Simulation summary

When intermetallic Pd3Sn [Pmmn, No. 59] is calculated with DFT (r2SCAN), the reflectance at a wavelength of 450 nm is 52 %, the reflectance at a wavelength of 550 nm is 55 %, the reflectance at a wavelength of 633 nm is 59 % and the reflectance at a wavelength of 650 nm is 60 %.
We ran hybrid DFT (HSE06) on HoPS [Pnma, No. 62] (remark: 4f levels left out) and found that its calculated bandgap energy is 0.8 eV.